a-Si₃N₄ surface (4.3 NH₂ nm⁻², 4.3 NH nm⁻²), loss peak (mostly the scissor of NH2 bonded to Si) in the infrared difference spectrum (after less before, reacting groups only, field normal to the surface, 20 cm-1 line width) of the step N-H* + HfCl4 → N-HfCl3* + HCl, 1.2 nm² per periodic cell by r²SCAN+rVV10 (remark: not checked against measurements; one small patch, and a learned potential made the glass; the product may have lower forms) -> IR intensity loss per cell (equivalent single line of the same peak height) 59 km/mol
low-cristobalite SiO₂(101) (single-silanol coverage: 4.9 nm⁻²), loss peak (mostly the O-H stretch of hydrogen-bonded OH bonded to Si) in the infrared difference spectrum (after less before, reacting groups only, field normal to the surface, 20 cm-1 line width) of the step Hf-O-H* + Hf(NMe2)4 → Hf-O-Hf(NMe2)3* + HNMe2 (earlier: HfCl4 binds at O-H and loses Cl as HCl, then H2O replaces the grafted group's Cl with OH, releasing HCl (three times)), 1.6 nm² per periodic cell by r²SCAN+rVV10 (remark: not checked against measurements; the product may have lower forms) -> IR intensity loss per cell (equivalent single line of the same peak height) 250 km/mol